First-principles data

MgScCu4 [F-43m], on the lattice of MgYCu4 by DFT (LDA) → density of states within about 0.2 eV of the Fermi energy 0.530 states/eV per atom
Ti10CdIn [C2/m], under uniaxial strain of -3% in the [100] direction by PET-OMAD-S (machine-learned potential) (remark: doubtful: it relaxed to a cell whose proportions differ from the given one's by over 8%) → energy difference ΔE with respect to the unstrained lattice 1.518 meV per atom, uniaxial stress (tension positive) -1.093 GPa
CdZn3TeSSe2 [Amm2] by DFT-r2SCAN → me* 0.13 mₑ
Mg3Te2S [Cc] by DFT (LDA) → mean high-frequency relative permittivity 5.308, orientationally averaged refractive index in the long-wavelength limit 2.304
PtS [P42/m], under uniaxial strain of -3% in the [110] direction by TPSSh → theoretical smallest valence-to-conduction band gap at the same k-point 0.983 eV [measured: unstrained PtS (P42/mmc): optical gap = 0.8 eV (300 K, direct)]
Nb5Ge [Cmmm] by revTPSS → density of states within about 0.4 eV of the Fermi energy 0.874 states/eV per atom
Ca2PdCuP2 [P-6m2] by DFT-r2SCAN → formation enthalpy -1.06 eV atom⁻¹
KGaSnS4 [I-4] by PET-MAD-S 1.6 (machine-learned potential) → formation enthalpy -0.91 eV atom⁻¹
ordered Mg0.5Cd0.5O [I-42d] by DFT-r2SCAN → hole effective mass (harmonic mean over directions) 1.029 mₑ, polycrystalline shear modulus in the Voigt-Reuss-Hill approximation 32.10 GPa, VRH Young's modulus 88.29 GPa, elastic constant C11 144.6 GPa, elastic constant C12 109.3 GPa
Al3Rh3Ni2PdZn3 [Imm2] by MACE-MPA-0 (machine-learned potential) → formation enthalpy -0.67 eV atom⁻¹
In6BiSb2Te2Se [C2/m] by DFT (LDA) → density of states within about 0.4 eV of the Fermi energy 0.407 states/eV per atom
Cu2CrScO4 [P2/m], lattice parameters set to Cu2CrGaO4 values by HSEsol → max. atomic spin moment ms 2.848 μ_B